DFT results

According to r²SCAN ΔSCF, amorphous Ga2O3 (pristine, quenched model 7) (remark: such values missed their lab check; a learned potential made the glass) has a change in mean [BE(O 1s) − BE(Ga 2p)] vs. crystalline β-Ga2O3 of -0.09 eV.
According to r2SCAN, an O atom (bonded to 4 In; 3.15 Å from the defect) at an O vacancy (charge +2; the missing O was bonded to 3 In; nearest metals In at 2.4 Å, In at 2.6 Å, In at 2.8 Å, In at 2.8 Å and Ga at 2.9 Å) in non-crystalline In-Ga oxide of metal composition In:Ga = 3:1 (remark: not checked against measurements; a learned potential made the glass; without the cell's charged background, about 0.2 eV higher per unit of positive charge; with the core hole its sign may differ) has an O 1s binding energy shift without final-state effects, relative to the O average in the defect-free film of 0.28 eV and an initial-state O 1s core-level binding energy shift relative to the same atom in the defect-free structure of 0.22 eV.
At the optB88-vdW//rev-vdW-DF2 level, detachment of acac from BH in BHOC(CH3)(CHC(CH3)(O))* on Ir(100), with both fragments remaining adsorbed (acac: acetylacetonate) (remark: not checked against measurements) shows a reaction energy relative to isolated adsorbed species, without coadsorbate interactions of -0.26 eV.
According to TASK, substitutional Zn on an Hf site near the amorphous HfO2/amorphous In3GaZn2O8 interface (0.9 Å from interface 2 in a-HfO2, coordinated by 8 O) (remark: one site in one model; shallow levels aren't counted; includes a wider rearrangement of the stack) has a stable charge state at the a-In3GaZn2O8 VBM of 2 e and a stable charge state at the CBM of amorphous In3GaZn2O8 of -2 e.
At the HSE06 level, Li on Ga's site next to interstitial H in wurtzite GaN (P63mc) (charge +1, spin 1, about Cs symmetry, nucleus: Ga with 4 N at 1.91 to 1.96 Å, 3.84 Å from the atom with the most spin, mean of 2 alike) (remark: the isotropic part lacks core polarization) shows a gallium-69 hyperfine parameter along the principal axis of weakest coupling of -5.66 MHz, an intermediate-magnitude principal value of the ⁶⁹Ga hyperfine tensor of -7.28 MHz and a gallium-69 hyperfine parameter along the principal axis of strongest coupling of -7.60 MHz.
According to rev-vdW-DF2//r²SCAN+rVV10, the reaction Al* + 3 F* + 2 HCOOH(g) → Al vacancy + AlF(HCOO)2(g) + 2 HF(g) at a top Al atom (originally bonded to 5 F) on α-AlF3 (11-20) (1.39 nm² slab cell) (remark: r2SCAN+rVV10 missed its lab check on which materials etch) has a ΔE_overall per atom removed of 3.44 eV.
According to r2SCAN, Mg_Hf in monoclinic HfO2 (q = +1, 1 unpaired spin) has a distance of the magnesium atom from its nominal lattice position of 0.42 angstrom.
At the r²SCAN on HSE06 geometries level, Ti on La's site in hexagonal La2O3 (P-3m1) (charge 0, spin 1/2, about Cs symmetry, nucleus: O with 1 Ti at 1.98 Å and 3 La at 2.36 to 2.37 Å, 1.98 Å from the atom with the most spin) (remark: the sign means little, as η is near 1) shows a ¹⁷O NQCC of -1.63 MHz.
According to HSE06 on r²SCAN geometries, an O atom (bonded to 1 In and 3 Zn; 3.87 Å from the defect) at interstitial H (charge -1; as a hydroxyl; nearest metals Zn at 2.5 Å, In at 2.5 Å, Zn at 2.5 Å, In at 2.9 Å and Zn at 3.1 Å) in non-crystalline In-Zn oxide of metal composition In:Zn = 2:1 (remark: such values missed their lab check; a learned potential made the glass; it may ionize in a larger cell; metals trap two of the electrons, and in HSE06 such forms are almost never as stable as charge +1) has a ¹⁷O quadrupole coupling C_Q (eQV_zz/h) of 2.08 MHz.
At the rev-vdW-DF2 with HSE06 band edges level, Pt_i in rhombohedral InSe (each chemical potential set to the energy per atom of the pure element) (remark: a lower state may be missing; not checked against measurements) shows a midgap formation energy of 0.54 eV and a ground-state defect charge for EF − EV = Eg/2 of 0.00 e.
According to ωB97M-V//ωB97X-D3(BJ), gaseous MnCp(CO)(NCMe) (name: (acetonitrile)(carbonyl)(cyclopentadienyl)manganese) (remark: the singlet is spin-contaminated, so the true gap is probably about twice this; a ground state's spin is unsure) has an electronic energy difference (singlet minus triplet) of 0.38 eV.
According to HSE06-D3(BJ)//r²SCAN+rVV10, the reaction Ni(hfac)2* → Ni vacancy + Ni(hfac)2(g) at a top Ni atom (originally bonded to 5 F) on (110) facet of NiF2 (1.20 nm² slab cell) (remark: not checked against measurements; a structure isn't fully relaxed; another spin state is close in energy; crowded by its periodic images) has an E_des(etch product) of 3.32 eV.
According to r²SCAN+rVV10, the reaction (O)2Ti(NMe2)2* + H2O → (O)2Ti(NMe2)(OH)* + HNMe2 (co-reactant's ligand exchange; following O-H* + Ti(NMe2)4 → O-Ti(NMe2)3* + HNMe2 and then O-H* + O-Ti(NMe2)3* → (O)2Ti(NMe2)2* + HNMe2; the grafted Ti is bonded to two O of the surface) on hydroxylated anatase-phase TiO2 (001), terminal OH site density 4.7 per nm² (in-plane supercell area 1.28 nm²) (remark: not checked against measurements; the starting fragment isn't quite the equation's) has a reaction energy after desorption of the gaseous product, relative to the separated reactants of -0.26 eV, a reaction energy ΔE, separated reactants → adsorbed products (before desorption) of -1.24 eV and a desorption energy of the gaseous product of 0.98 eV.
At the r2SCAN level, vanadium diffusion by exchange with a vacancy in ZrB2 (P6/mmm, No. 191) (Zr-site species + V_Zr pair, chemical-potential range cut off by elemental precipitation or spontaneous vacancies, stability against other compounds not imposed) (remark: this method missed its lab check; may not be converged with the cell's size; diffusion in real samples may be far faster) shows a diffusion activation energy at the equilibrium vacancy concentration under Zr-rich conditions of 10.46 eV and a diffusion activation energy at the equilibrium vacancy concentration under B-rich conditions of 7.26 eV.
According to LDA on r²SCAN+rVV10 geometries, an isolated slab of 6 cation layers cleaved from bulk rutile SnO2 (P42/mnm) along the (110) plane (p(2×1), clean surfaces, 1 Ti on Sn sites per 43 Å², dopants in the central layers) (remark: not checked against measurements) has a solution energy (taking up rutile TiO2 and giving off rutile SnO2) of 0.444 eV per Ti and a size of the change in the vacuum-level discontinuity caused by doping of 0.11 eV.
According to rev-vdW-DF2 on r²SCAN+rVV10 geometries, one Kr atom in amorphous SnO2 (at one cell's bottleneck, in a ring of 5 Sn and 5 O atoms, centred 1.56 Å from the nearest atom of the undisturbed glass, closest contact Kr to O 2.45 Å) (remark: not checked against measurements; a learned potential made the glass; bonds of the glass change; a lower path may be missing) has an Ea for permeation (highest transition state on the easiest route through the glass vs. the free gas) of 6.03 eV and an activation energy for diffusion, from the most stable site to the top of the easiest path through the glass of 3.14 eV.